AgCdS₂O₈ (C2/m) by r2SCAN => magnetic moment 0.0 μB per atom
In₂CrTi₃C₂ (P3m1) by r2SCAN => optical dielectric constant (real part, 633 nm) 6.1, Im(ε) at 633 nm 23
Gd₂CuSe₄O₁₂ (P2₁/c) by r2SCAN => magnetic moment 0.7 μB per atom
CoMg₃Y₃ (Fd-3m) by r2SCAN => CIE 1976 lightness 82, a* coordinate in CIELAB color space 0.00, b* coordinate in CIELAB colour space 4, CIELAB chroma C* 4
Sr4FeMoO8 (C2/m) by r2SCAN+U => energy above the convex hull 0.0 meV/atom, crystallographic density D_x 5.37 g cm⁻³
guanine (C₅H₅N₅O) (P2₁/c) by r2SCAN+rVV10 shifted to the HSE06 gap => n(0) 1.87, ε_∞ 3.51, n(589 nm) 1.93, optical birefringence (λ → ∞) 0.531, double refraction for 589 nm light 0.608, Abbe number 19
PbPd₂Lu₂ (P4/mbm) by r2SCAN => unscreened Drude plasma frequency ħω_p 4.75 eV, minimum unscreened plasma energy over polarizations 3.93 eV, position of the lowest plasmon resonance 13.46 eV, −Re(ε)/Im(ε) at a wavelength of 633 nm 0.12, opaque-surface solar absorptance α_sol 39 %, VLT (10 nm film) 25 %
MoNi4 (I4/m) by r2SCAN => imaginary part of the dielectric constant due to interband transitions at 0.5 eV 84, imaginary part of the dielectric constant due to interband transitions at 0.75 eV 51, imaginary part of the dielectric constant due to interband transitions at 1 eV 42, imaginary part of the dielectric constant due to interband transitions at 1.25 eV 49, imaginary part of the dielectric constant due to interband transitions at 1.5 eV 50, imaginary part of the dielectric constant due to interband transitions at 2 eV 52
Eu4N2HBr (R-3m) by r2SCAN => magnetic moment at the N site -0.22 μ_B
Cr₃GaSe₅ (C2/m) by r2SCAN => centroid of the occupied Se 4p PDOS (E_VBM = 0) -3.28 eV
CrAgBaTe₃ (P2₁/m) by r2SCAN+rVV10 => elastic stiffness constant C11 49.4 GPa, elastic stiffness constant C12 26.6 GPa, elastic stiffness constant C13 34.3 GPa, elastic stiffness constant C22 84.8 GPa, elastic stiffness constant C23 29.4 GPa, elastic stiffness constant C33 67.1 GPa
Nb₂ScRb₃O₈ (P-3m1) by r2SCAN => m_h (∥ ab) 3.3 m_e, m_h* along c 3.1 m_e
C26H24N2NiO2S4 (P-1) by r2SCAN+rVV10 => ΔE_f -0.1 eV/atom
BaIr2Zn5 (Immm) by r2SCAN => Ba 5p PDOS per atom integrated over occupied states 6.0, barium 5p band centre (filled states only, Fermi level at zero) -13.63 eV, Ir 5d PDOS per atom integrated over occupied states 8.7, iridium 5d band centre (filled states only, Fermi level at zero) -2.40 eV, Zn 3d PDOS per atom integrated over occupied states 10, zinc 3d band centre (filled states only, Fermi level at zero) -7.18 eV
AgIr₅Y₆ (Immm) by r2SCAN => modulus of rigidity (G) 43.9 GPa, E-modulus 118 GPa, Poisson ratio 0.34, crystallographic density D_x 10.9 g cm⁻³, bulk modulus 126 GPa, elastic anisotropy (universal index) 0.20
SnMnCdS₄ (Imma) by HSE06 => calculated min. direct gap 0.58 eV